We ran LDA on the (100) surface of GeSiO4 (P-421m) (6.5 Å film) and found that its EA is 5.93 eV.
When a (100) slab of Ga₅As₄Sb (#44) (6.1 Å thick layer) is calculated with PBE0@PBE, the EA is 4.27 eV.
We ran PW91 on a (100) slab of GeO₂ (germanium dioxide) (#96) (10.0 Å thick layer) and found that its EA is 5.24 eV.
We ran PBE+D3(BJ) on a (112̄0) slab of Al₃Sb₂As (#156) (8.6 Å thick layer) and found that its EA is 4.12 eV.